DFT results

Compound  Space group  Functional  Formation energy [eV per atom]
YAgSb$_2$  P4/nmm  GGA-PBEsol  -0.68
ScInN2  R3m  MACE-MPA-0+D3(BJ) (machine-learned potential)  -0.88
TaNbRu$_2$  P4/mmm  DFT-LDA  -0.26
NbZr$_3$N$_4$  P4/mmm  GGA-PBE  -1.54